{"compound": "La2InTe", "space_group": "Pmmm", "method": "DFT (r2SCAN)", "ΔEf [eV/atom]": -1.18}
{"compound": "Al3AgIn4", "space_group": "P4/mmm", "method": "hybrid DFT (HSE06)", "ΔEf [eV/atom]": 0.12}
{"compound": "MgCd5S5Se", "space_group": "Cm", "method": "DFT (r2SCAN)", "ρ_calc [g/cm^3]": 4.478, "nearest-neighbor distance averaged over all atoms [Å]": 2.525, "lattice parameter a [Å]": 15.37, "unit-cell edge length b [Å]": 4.170, "lattice parameter c [Å]": 9.895, "cell angle beta (conventional cell) [degrees]": 105.1}
{"compound": "PtMn2Sc3Ge3", "space_group": "Amm2", "system": "without spin polarization", "method": "DFT (PBEsol)", "calculated energy gap [eV]": 0.00}